At the optB86b-vdW on r²SCAN geometries level, an interstitial Co atom in Al1 C1 Ti2 (P6_3/mmc) (remark: not checked against measurements) shows a dissolution energy of Co, referenced to bulk Co of 0.61 eV. At the RPBE on rescaled PBEsol geometries level, the A-type step on the (111) surface of Al3 Sc1 (L12 structure, unreconstructed, one layer high, from the vicinal (112) surface with terraces 6.7 Å wide, second lowest-energy edge termination in PBEsol at midway chemical potentials, whose least coordinated atom is Al with 7 neighbours, with 0.33 fewer Sc atoms per period than the crystal and its terraces would have) (remark: such dipoles came out smaller than the few measured ones) shows an electric dipole moment of one repeat length of step (positive for work function change ΔΦ < 0) of 0.210 D.